First-principles data

hexagonal gallium(III) nitride (GaN) (P6₃mc, No. 186), In_Ga at the (101̄0) IDB* inversion domain boundary, charge state 0 | r2SCAN meta-GGA | indium Bader net charge at the nearest site to the fault plane 1.58 e | d_NN(In), site closest to fault plane 2.083 angstrom | Bader charge of In far from the fault 1.58 e | shortest bond length of In in the bulk-like region away from the fault 2.103 angstrom | ΔV_rel at a site remote from the fault plane 7.5 Å³
clean, 2×1-reconstructed (001) face of silicon, band of the Sb-H stretch of SbH2 bonded to Si (the higher in wavenumber of 2 such; one mode per cell) at the reacting site after the step SbH3(g) → SbH2* + H* (at the two atoms of one dimer (bare Si and bare Si)), lateral cell size 2.4 nm² | r2SCAN+rVV10 (remark: the product may have lower forms) | mean length of the bonds involved in the stretch 1.724 angstrom | bond-projected interatomic force constant in Cartesian coordinates 13.2 eV/Å²
bare W(110), reaction [C2H3O2]* + WCl5 → Cl* + [C2H3O2]WCl4* at a full inhibitor layer of acetic acid (bound by AcOH → C2H3O2* + ½ H2; 7.4 per nm²), 1.48 nm² cell, gas at 10 Pa | transition-state theory on optB88-vdW//r2SCAN+rVV10 (remark: not checked against measurements; from a constrained structure, not a true saddle; the adsorbed precursor is ionized, so this holds only at about one per cell; the final products' energy is unknown; with estimated vibrations) | log10 of the net rate per site in s⁻¹ at 250 °C, ignoring competing reactions -30.8 | log10 of the net rate per site in s⁻¹ at 400 °C, ignoring competing reactions -24.1 | log10 of the net rate per site in s⁻¹ at 550 °C, ignoring competing reactions -19.8
single Ta atom on freestanding monolayer h-BN with a tetravacancy (one B and its three nearest neighbours missing) | RPBE on r2SCAN+rVV10 geometries (remark: the same calculation in r2SCAN+rVV10 missed its lab check) | E_b at the lowest-energy site, relative to the free atom (positive = bound) 3.38 eV | relative energy of the permeation transition state (reference: isolated atom) -3.34 eV | energy at the most stable site relative to an adatom on the pristine sheet -3.28 eV | saddle-point energy for permeation through the sheet, relative to an adatom on the pristine sheet -3.25 eV
interstitial H in a-InGaZnO₄ cooled at a rate of 3 K ps⁻¹, mean over samples, E_F = E_CBM, vs. ½H₂ | r2SCAN meta-GGA (remark: a learned potential made the glass; not checked against measurements) | formation energy of the energetically most favourable site, charge +1 -1.12 eV | energy of formation at the most favourable site (charge -1, only the hydride included at -1) 0.96 eV
Pca2₁ HfO₂ with 6.25% Ca on cation sites, compensated by vacancies on 3.12% of O sites, coherently strained (111) film, +2% biaxial, disorder represented by one Hf₃₀Ca₂O₆₂ quasirandom cell, single ferroelectric domain, 1-axis long, 3-axis parallel to the fluorite-referenced polarization | GGA-PBEsol (remark: not checked against measurements) | elastic modulus C11 275 GPa | elastic modulus C22 349 GPa | elastic modulus C33 358 GPa | elastic modulus C23 113 GPa | elastic modulus C13 84 GPa | elastic modulus C12 108 GPa
Ca5Si3 (I4/mcm), r2SCAN structure | PBEsol + Boltzmann transport with a constant relaxation time (remark: the same calculation in r2SCAN missed its lab check on Hall coefficients for a constant mean free path; the structure isn't fully relaxed; the mean Hall coefficient's sign depends on the scattering that is assumed) | initial slope dρ_H/dB of the ordinary Hall resistivity for B ∥ a at 295 K (negative if electron-like) -54.3 ×10⁻¹⁰ m³/C | R_H (ordinary, B → 0, B ∥ c, T = 295 K, negative if electron-like) -107 ×10⁻¹⁰ m³/C | ordinary Hall coefficient R_0 in the weak-field limit at 295 K, averaged over directions (negative for electron-like carriers) -71.9 ×10⁻¹⁰ m³/C
atomic Cl adsorbed on hydroxylated monoclinic HfO2(-111), with 2.3 terminal OH, 2.3 bridging OH and 2.3 H2O per nm², coverage 0.76 per nm² | HSE06-D3//r2SCAN+rVV10 (remark: not checked against measurements) | adsorption energy, negative when adsorption is favourable -1.25 eV | adsorption energy referenced to half a gas-phase Cl₂ molecule 0.07 eV
the gas-phase dissociative electron attachment e⁻ + GeHMe → GeMe + H⁻ | PBE0-D3(BJ)//ωB97X-D3(BJ) (remark: not checked against measurements) | reaction threshold energy from thermochemistry at 0 K 2.20 eV
elementary step CH₂CH(CH₂)O* + * → CH₂CHCH₂* + O* on Mo(110) | harmonic transition-state theory on RPBE//rev-vdW-DF2 | log10(k_1/s⁻¹), forward step, T = 200 °C 12.4 | log10(k_1/s⁻¹), forward step, T = 300 °C 12.5 | log10(k_1/s⁻¹), forward step, T = 400 °C 12.6 | log10 of the reverse rate constant in s⁻¹ at 300 °C, per site at unit coverages -5.1
cubic In₄AsP₃ (P4̄3m, No. 215), chlorine at an interstitial site, atomically ordered alloy | DD-RSH-CAM | minimum Cl–P interatomic distance in charge state +1 2.12 angstrom | minimum Cl–In interatomic distance in charge state -1 2.59 angstrom
fcc Rh(111) / ≈10 Å melt-quenched a-Ta₃SiN₂ / fcc Rh(111), lowest-energy configuration among 3 small samples, ordered bottom → top, parallel close-packed directions, leads aligned to each other | r2SCAN meta-GGA (remark: this method missed its lab check; a learned potential made the glass) | rigid work of separation at the weakest rigid cut 3.61 J m-2 | rigid work of separation between the lower Rh and the Ta₃SiN₂ 4.95 J m-2 | rigid W_sep of the interface between Ta₃SiN₂ and upper Rh 5.64 J m-2
SiH₃CH₃* dissociation to SiH₂CH₃* + H* on the CoSi(100) surface exposing both Co and Si | rev-vdW-DF2 (remark: it probably has a faster way to split) | Si–H distance in the transition state, breaking bond 2.55 angstrom | imaginary frequency of the transition state (magnitude, rigid slab) 350 cm⁻¹ | transition-state net Bader charge of the adsorbate -0.23 e | zero-point energy contribution to the forward activation barrier -0.07 eV
gas-phase reaction AlBr3(NH2Me) → AlBr3 + MeNH2 | a collision-limit estimate on CCSD(T)//PBE0-D3(BJ) (remark: not checked against measurements) | log10 k_∞ (s⁻¹), upper bound, 200 °C -0.7 | log10 k_∞ (s⁻¹), upper bound, 300 °C 2.6 | log10 k_∞ (s⁻¹), upper bound, 400 °C 4.9
gas-phase reaction InHBr2 → InBr2 + H | a collision-limit estimate on r2SCAN-D4//PBE0-D3(BJ) (remark: not checked against measurements) | log10 k_∞ (s⁻¹), upper bound, 200 °C -12.5 | log10 k_∞ (s⁻¹), upper bound, 300 °C -7.5 | log10 k_∞ (s⁻¹), upper bound, 400 °C -3.9
intermediate formed when TiBr₄ undergoes gas-phase ligand exchange with Al(CH₃)₂Cl to yield TiBr₃Cl and Al(CH₃)₂Br, in the singlet state, with the new bonds and those yet to be cleaved | PW6B95-D3(BJ)//ωB97X-D3(BJ) (remark: not checked against measurements) | ΔH(298 K) relative to separated reactants -51.9 kJ mol⁻¹
a-Al₂O₃/a-InGa₃Zn₂O₈ interface with a nearby oxygen vacancy, 3.9 Å from interface 2 in a-InGa₃Zn₂O₈, coordinated by 2 Ga and 1 Zn | HSE06 hybrid DFT (remark: one site in one model; the glass itself may hold the carrier; a lower structure may be missing; this method missed its lab check) | (+2/0) charge transition level above the VBM of amorphous InGa₃Zn₂O₈ 2.62 eV | E_C − E_t (+2/0, a-InGa₃Zn₂O₈) 0.24 eV | (+2/0) charge transition level above the VBM of amorphous Al₂O₃ 2.22 eV | E_C − E_t (+2/0, a-Al₂O₃) 3.22 eV
coincidence interface of Mo(110) with N-terminated wurtzite AlN(000-1), 6:5 coincidence cell, rotation angle 19.5°, AlN strained by 1.4% and -0.6% | r2SCAN meta-GGA (remark: not checked against measurements; an idealized interface) | work of cleaving inside the Mo, leaving its interfacial layer attached 5.54 J m-2
atomic H adsorbed on Ru(0001) precovered with 1.3 PhEt per nm², 1.59 nm² cell, PhEt: ethylbenzene | rev-vdW-DF2 | shortest H-Ru distance (adsorbate H, surface Ru) 1.90 angstrom
hydrogen interstitial (H_i) in amorphous Ga-Zn oxide with Ga:Zn = 5:1, 2-Ga environment, 5-site mean | HSE06 hybrid DFT (remark: a learned potential made the glass; probably too shallow; leaves out levels buried in the valence band) | filled Kohn-Sham level of H relative to the conduction band minimum, charge -1 -2.85 eV
polar orthorhombic (Pca21) ZrO₂, (001) film, 0% epitaxial strain | GGA-PBEsol (remark: not checked against measurements) | direction-averaged clamped-strain static permittivity 26.4 | κ along the surface normal of the film (static, fixed strain) 27.4 | average high-frequency dielectric constant ε_∞ 5.52 | static k value along the long a-axis at fixed strain 22.7 | clamped static relative permittivity along b 29.0 | clamped static relative permittivity along the polar axis c 27.4
CH₃N(CH)CH₂ adsorbed on the Cu(111) surface | rev-vdW-DF2 | net Bader charge of the adsorbate -0.27 e | work function shift on adsorption at 1 adsorbate per 0.9 nm² -1.20 eV | highest harmonic vibrational frequency of the adsorbate 3051 cm⁻¹
Al₂O₃(0001) (α phase, bare surface), reaction Al* + BCl3(g) → [1 B in Al's place]* + AlCl3(g) at a top Al atom (originally bonded to 3 O), lateral cell area of 1.37 nm² | ωB97M-V//r2SCAN+rVV10 (remark: not checked against measurements) | ΔE_rxn of the conversion -1.69 eV
hexafluorobutadiene adsorbed on a free monolayer of MoS2, adsorbed as the whole molecule, 0.72 per square nanometre | r2SCAN+rVV10 | net Bader charge of the adsorbate -0.03 e | vacuum level shift upon adsorption -0.07 eV